First-principles data

Q: What does PBEsol on HSE06 geometries give for W on Hf's site next to interstitial H in HfZrO4 (space group Pc) (polar orthorhombic phase, Hf and Zr in alternate (001) planes, charge -2, spin 1/2, about C1 symmetry, nucleus: Zr with 7 O at 2.05 to 2.22 Å, 3.44 Å from the atom with the most spin) (remark: hardly checked against measurements for such a metal; the isotropic part lacks core polarization)?
A: The anisotropic component (A∥ − A_iso)/2 of the ⁹¹Zr hyperfine tensor is -0.56 MHz.

Task: estimate the DFT-r2SCAN result for a Li dopant on an Al site (Li_Al) in alpha-Al₂O₃ (net spin 2 μB at charge +2 and 1 μB at charge +1) (remark: the spin is unsure; one charge would lose its carrier to a band; from an extrapolated curve; such values missed their lab check).
Answer: reorganisation energy λ for q = +2, starting at the q = +1 equilibrium geometry 0.58 eV and Huang–Rhys factor on the q = +2 potential energy surface, starting from the q = +1 structure 8.0

Q: What does HSE06 on r2SCAN geometries give for the screw-oriented perfect dislocation in cubic GaAs (space group F-43m) (Burgers vector 1/2⟨110⟩, line along ⟨110⟩, core structure: glide set, reconstructed with a double period, dipole array with cores 20 Å apart) (remark: this method missed its lab check)?
A: The E_HOMO − E_VBM(bulk), with bulk E_g = 1.36 eV is 0.16 eV and the lowest unoccupied state above the bulk valence band maximum, for a bulk band gap of 1.36 eV is 1.16 eV.

Task: estimate the DFT-HSE06 result for V_O with 2 added H near the a-Al₂O₃/a-SiO₂ interface (1.2 Å into the amorphous Al2O3 from interface 1) (remark: one site in one model; the defect moves or rebonds away from this site; a nearby site is lower; a lower state of another sort isn't counted; not checked against measurements).
Answer: E_b relative to 2 free H atoms (positive if bound), E_F at the CBM of a-Al₂O₃ 4.86 eV

Task: estimate the r2SCAN+rVV10 result for α-quartz SiO₂(0001) with 9.7 geminal silanols per nm², after replacing 9.7 OH per nm² by Cl (1.44 nm² cell) (remark: a rebuilt layer, which a real surface needn't reach; from a provisional projection).
Answer: average Si-O back-bond ICOHP before surface modification (bonds that stay intact, surface Si that receives 1 added Cl) -9.00 eV and mean ICOHP of the intact Si–O back bonds after modification, for surface Si bonded to 1 added Cl -8.84 eV

Task: estimate the DFT-PBEsol result for the band of the symmetric C-H stretch of CH3 bonded to Si (one mode per cell) at the reacting site after the step SiMe3* → SiMe2* + Me* (earlier: SiMe3(NMe2) dissociates at its bond to NMe2) on bare (0001)-oriented Ru (1.0 nm² cell) (remark: such values missed their lab check in r2SCAN+rVV10; the product may have lower forms).
Answer: harmonic vibrational wavenumber ν̃ 2942 cm⁻¹

Q: What does RPBE//rev-vdW-DF2 give for the reaction AlCl* → Al* + Cl* on Al/Rh-terminated RhAl(110) precovered with 4.9 AlCl per nm² (1.01 nm² cell) (remark: an adsorbed state may be short-lived; the barrier may be too high, as the path starts above the reactants' lowest state)?
A: The reverse E_a relative to isolated adsorbed products is 0.34 eV.

Task: estimate the rev-vdW-DF2 result for the reaction MoH2Cp2* → MoHCp2* + H* on Mo(110) precovered with 4.6 H per nm² (1.75 nm² cell).
Answer: ΔZPE‡ (forward) -0.06 eV

Task: estimate the optB88-vdW//rev-vdW-DF2 result for the dissociation step *CHC(CH)O → *CHCO + *CH on the (110) facet of RuAl terminated by both Al and Ru (remark: not checked against measurements).
Answer: ΔE of reaction with adsorbates at infinite separation -0.62 eV

Q: What does DFT-r2SCAN give for polar orthorhombic (Pca21) ZrO2 with Sc on 6.25% of the cation sites and Mo on 3.12% of the cation sites (stress-free, one quasi-random Zr29Sc2MoO64 cell, uniform polarization reversal with the polar and spacer layers swapping roles) (remark: the same calculation in r2SCAN+rVV10 missed its lab check; another path to the same state is lower; real films switch at far lower fields)?
A: The intrinsic coercive field from the maximum slope of the switching path, forward is 11.4 MV/cm and the backward intrinsic coercive field (maximum-slope estimate from the switching path) is 10.0 MV/cm.

Task: estimate the ωB97M-V/C-PCM//B3LYP-D4 result for the aqueous cleavage of the Zn-O bond of Zn(OH)(H2O)2-OSn(OH)3 (a cluster model of an oxide of In, Ga, Zn or Sn, such as IGZO or ITO) by HF with H3O⁺ (3 further explicit waters, etchant at 1 mol/L, its parts already together, a path on which the metal first binds the new group) (remark: this method missed its lab check; includes the metal's uptake of water; the metal may hold too few waters; forms with a further bridge, which can be much lower, were left out).
Answer: ΔG of the reactant complex vs. separated reactants (25 °C) -181.9 kJ mol⁻¹, activation free energy from the separated reactants to the first transition state (Zn–F bond formation) at 25 °C -165.0 kJ mol⁻¹, G_rel of the 1st intermediate (intact bond, new metal-bound group other than H2O, T = 25 °C, referenced to separated reactants) -190.7 kJ mol⁻¹, ΔG(separated reactants → TS2) at 25 °C (H transfer) -136.3 kJ mol⁻¹, G(INT2) − G(separated reactants) at 25 °C (bond intact, new non-aqua ligand on the metal) -154.4 kJ mol⁻¹ and free energy at 25 °C of the third activated complex (cleavage of the Zn-O bond) with the separated reactants taken as zero -153.1 kJ mol⁻¹

Q: What does LAK ΔSCF on r2SCAN geometries give for the nearest metal to an H on metal at interstitial H (charge -1) in amorphous phase of In-Ga-Zn-O with 3:2:1 cation stoichiometry (remark: not checked against measurements; a learned potential made the glass; some sites aren't minima in HSE06; some sites include a lasting rearrangement of the glass; most sites probably have a lower form)?
A: The In 3d XPS BE shift variability between sites where the probed atom is In (1 SD, n = 16) is 0.34 eV.

Q: What does r2SCAN+rVV10 on rescaled rev-vdW-DF2 geometries give for inward diffusion of F at the Al-terminated NiAl(100) surface (the most weakly bound atom of an adsorbed layer of 10.6 F atoms/nm² (7 per cell), with the others left on the surface, from its most stable site up to 2.15 Å deep to that 2.15 to 4.3 Å deep) (remark: not checked against measurements; run without spin, though it may be magnetic; not the effective barrier, as the route passes a lower minimum that would trap the atom)?
A: The transition-state energy relative to the initial state, excluding zero-point energy is 2.98 eV.

Q: What does DFT-r2SCAN give for Mn segregant at the Ta-terminated Ir(111)/WC-type TaN(0001) coincidence interface (one solute atom per 1.02 nm², matched at 16:13 surface cells, rotated by 13.9°, TaN strained by 2.7% and 2.7%) (remark: not checked against measurements; an idealized interface, with no sites tried inside the TaN; the host has moments that may be an artifact; the conductor would break within itself first)?
A: The solute free-surface segregation energy, Ir fracture surface vs bulk Ir substitutional site (negative if favourable) is -0.27 eV.

Task: estimate the rev-vdW-DF2 result for CO₂ at Si-terminated WSi₂(112) (tetragonal polymorph) precovered by 9.6 CO per nm² (1.24 nm² cell) (remark: this method missed its lab check on clean surfaces; the surface itself rearranges; the layer rearranges into a lower form than its reference; an adsorbed state may be short-lived; the layer has a lower arrangement that the search missed; the search may have missed a lower arrangement of the layer; may include a further rebuilding of the surface; the layer is metastable).
Answer: surface binding energy of the adsorbate, E_b (negative if bound) 0.62 eV

Q: What does DD-PBE0 on HSE06 geometries give for a Cl dopant on a C site neighboring a vanadium dopant on a Si site in 4H-SiC (4H polytype, charge 0, spin 1, on the quasi-cubic site of C and the quasi-cubic site of Si, about Cs symmetry)?
A: The total carbon spin population is 0.08 electrons, the total chlorine spin population is 0.04 electrons, the total silicon spin population is 0.12 electrons and the total vanadium spin population is 1.76 electrons.

Q: What does PBEsol + harmonic transition-state theory on rescaled r2SCAN geometries and vibrations give for P migration by the interstitial mechanism in Ta (space group Im-3m) (remark: not checked against measurements; most of the impurity would be trapped at vacancies, so a measured diffusivity would be lower)?
A: The common logarithm of the diffusion constant in m² s⁻¹ at 100 °C is -19.0, the common logarithm of the diffusion constant in m² s⁻¹ at 400 °C is -13.3, the common logarithm of the diffusion constant in m² s⁻¹ at 800 °C is -10.6, the apparent activation energy of the diffusion coefficient at 400 °C is 0.96 eV and the log10 of the diffusion pre-exponential factor D_0 (m²/s) at 400 °C is -6.1.

Q: What does RPBE on r2SCAN geometries give for a Ga dopant on a Co site (Ga_Co) in cubic CoSi₂ (space group Fm-3m) (rich limits set by the pure elements or spontaneous vacancies, ignoring other compounds) (remark: not checked against measurements)?
A: The defect formation energy of dissolved Ga, Co-rich chemical potentials, bulk Ga reference is 2.24 eV and the defect formation energy of dissolved Ga, Si-rich chemical potentials, bulk Ga reference is 1.00 eV.

Q: What does rev-vdW-DF2 give for the band of the C-C stretch of CH2 bonded to C and Si (mixed with the C-C stretch of CH3 bonded to C; rock of CH3 bonded to C; the lower in wavenumber of 2 such; one mode per cell) at the reacting site after the step Si-H* + Si(nPr)Cl3 → Si-Si(nPr)Cl2* + HCl on hydrogen-terminated silicon (100)-(2×1) with one hydrogen atom at each end of every dimer (1.2 nm² cell) (remark: the product may have lower forms)?
A: The average interatomic distance in the bonds that stretch is 1.536 angstrom.

Q: What does RPBE on r2SCAN geometries give for Ti diffusion by exchange with a vacancy in orthorhombic ZrSi₂ (space group Cmcm) (on Zr's site, paired with a vacancy of Zr, axes c < a < b, rich limits set by the pure elements or spontaneous vacancies, ignoring other compounds) (remark: the same calculation in r2SCAN missed its lab check; diffusion in real samples may be far faster)?
A: The diffusion activation energy at the equilibrium vacancy concentration under Zr-rich conditions is 7.62 eV and the diffusion activation energy at the equilibrium vacancy concentration under Si-rich conditions is 5.96 eV.

Task: estimate the DFT-r2SCAN result for In on P's site at the P core of the 30° Shockley partial in InP (space group F-43m) (Burgers vector 1/6⟨112⟩, line along ⟨110⟩, glide plane (111), core structure: glide set, with its core atoms paired along the line, one defect per 16.7 Å of line) (remark: this method missed its lab check in Si).
Answer: segregation energy to the dislocation with E_F at VBM + 0.49 eV, sign chosen so that positive means attraction 1.50 eV and segregation energy to the dislocation with E_F at VBM + 0.99 eV, sign chosen so that positive means attraction 1.46 eV

Task: estimate the LAK on r2SCAN geometries result for an O atom (of a hydroxyl; neighbours Ga at 1.83 Å (which has 4 O), In at 2.16 Å (6 O), In at 2.26 Å (7 O); H at 1.110 Å; 1.11 Å from the defect) at interstitial H (charge +1; as a hydroxyl; nearest metals Ga at 2.4 Å, Ga at 2.5 Å, In at 2.6 Å, In at 2.6 Å and In at 2.7 Å) in amorphous In-Ga-O with In:Ga = 1:1 (remark: such values missed their lab check; a learned potential made the glass).
Answer: C_Q(¹⁷O) -1.92 MHz and EFG asymmetry parameter η 0.68

Task: estimate the DFT-PBEsol result for the band of the Hf-N stretch of NH2 bonded to Hf (mixed with the rock of NH2 bonded to Hf and Si; one mode per cell) at the reacting site after the step N-HfCl3* + NH3 → N-HfCl2(NH2)* + HCl (earlier: HfCl4 binds at N-H and loses Cl as HCl) on β-Si₃N₄(0001) surface terminated with 6.0 NH₂ and 6.0 NH per nm² (1.5 nm² cell) (remark: such values missed their lab check in r2SCAN+rVV10; the product may have lower forms; less sure, as it couples to atoms that were held).
Answer: harmonic vibrational wavenumber ν̃ 492 cm⁻¹

Task: estimate the r2SCAN-D4//ωB97X-D3(BJ) result for the reaction of MoO(CH₃O)₂Cl₂ with CH₃OH to form MoO(CH₃O)₃Cl and HCl in the gas phase (remark: the same calculation in ωB97M-V missed its lab check on activation energies; the saddle lies below the separated products).
Answer: H(TS) − H(separated reactants) at 298 K on the singlet (S = 0) surface -14.5 kJ mol⁻¹